According to WC, the (001) surface plane of lithium nitride hydride (Li4NH) (space group I41/a) (t_film = 12.3 Å) has an ionization energy of 2.39 eV.
According to LAK, P(S) (next to 6 Cd) in ordered Mg0.25Cd0.75S (space group P21/m) (site fraction 1/16) (remark: doubtful: the moment doesn't fit the electron count, so bands are partly filled on this k-mesh) has a M_tot per cell of 0.778 μB and a maximum atom-resolved spin moment of 0.205 μB.
According to LDA+U, TiGeO4(010) surface (space group Cmmm) (t_film = 9.6 Å) has a calculated E_gap of 1.01 eV.
At the PBEsol level, Zr(Bi) (site 2 of 2) in a sheet of Bi2InSbS2Te4 (site fraction 1/4) shows a WF of 4.66 eV.
At the PBE level, delafossite LaCuO2(11-20) surface (t_film = 9.6 Å) shows a calculated Eg^dir of 1.955 eV.
At the PBEsol level, PdAuCuSn2(11-20) surface (space group P3m1) (t_film = 6.7 Å) shows a WF of 4.52 eV.
At the PBEsol level, vacancy-ordered double perovskite rubidium hexachloropalladate(111) surface (t_film = 11.4 Å) shows a calculated Eg^dir of 1.374 eV.
At the r2SCAN level, PbNbO3 (space group Pm-3m) shows an a-axis length of 4.058 Å, a D_calc of 8.649 g/cm³, a mean nearest-neighbour distance of 2.197 Å and an average distance d_avg from Pb to the 12 nearest atoms of 2.870 Å.
According to r2SCAN, a (010) thin film of Ag2InSn (thickness t ≈ 10 Å (ordered-cell indices), Al substitution at the outermost In sites) (remark: doubtful) has a density of states within about 0.2 eV of the Fermi energy of 0.382 states/eV per atom.
At the PBE level, ordered Sn0.5Si0.5O2 (space group C2) shows a static relative permittivity of 5.2.
At the PBE level, ordered PdGe0.5Si0.5 (space group Pmc21) shows a density of states within about 0.4 eV of the Fermi energy of 0.289 states/eV per atom.
At the LDA level, Sn substituting for I in LiIO3 (space group P3) (1 in 6) shows a M_tot per cell of 1 μB and a maximum atom-resolved spin moment of 0.122 μB.